Computed values

Q: What does linear response in PBEsol give for Hf3Ti2TaN6 [Cm, No. 8] (remark: relaxed again into space group C2/m)?
A: The electron-phonon coupling parameter λ_el-ph is 1.11.

Q: What does linear response in r2SCAN give for rock-salt TiN [Fm-3m]?
A: The electron-phonon coupling parameter λ_el-ph is 0.75.

Q: What does linear response in r2SCAN give for Pd6Ag2P [Fm-3m]?
A: The electron-phonon coupling parameter λ_el-ph is 0.25.

Task: estimate the linear response in r2SCAN result for MgAl4 [P-3m1, No. 164] (spin-orbit: if heavy).
Answer: electron-phonon coupling parameter λ_el-ph 0.44